Simulation summary

| Crystal | Case | Method | Remark | ⁹³Nb quadrupolar coupling constant (CQ) [MHz] |
|---|---|---|---|---|
| baddeleyite (zirconia) | complex formed by a nitrogen-on-oxygen substitution and a niobium-on-zirconium substitution (N_O–Nb_Zr), charge -1, spin 1/2, on the O site with 4 Zr at a mean 2.21 Å, about C1 symmetry, nucleus: Nb with 6 O at 2.03 to 2.28 Å and 1 N at 2.04 Å, part of the defect and with the most spin | PBEsol on HSE06 geometries | not checked against measurements | 78.6 |